First-principles data

Si(111), with one H on each top Si atom, etch step (*Si)3SiH + HBr(g) → (*Si)2SiHBr + *SiH (HBr breaking the Si-Si back bond), 1.15 nm² cell by HSE06-D3(BJ)//r2SCAN+rVV10 (remark: not checked against measurements) => adsorption energy before reaction (negative if bound) -0.20 eV, reaction energy (from the separated reactants to the product) -0.08 eV
hydroxylated (101) surface of α-cristobalite SiO2, 4.9 OH nm⁻², all single silanols, reaction O-HfCl3* + HCOOH → O-HfCl2(O2CH)* + HCl (co-reactant's ligand exchange; following O-H* + HfCl4 → O-HfCl3* + HCl; the grafted Hf is bonded to one O and one OH of the surface), 1.63 nm² cell by HSE06-D3(BJ)//r2SCAN+rVV10 (remark: not checked against measurements) => adsorption energy before reaction (negative if bound) -1.01 eV, reaction energy (from the separated reactants to the separated products) 0.09 eV, reaction energy (from the separated reactants to the separated products, at the best site found) -0.05 eV, reaction energy (from the separated reactants to the adsorbed products, before desorption) -0.12 eV, desorption energy of the gaseous product 0.22 eV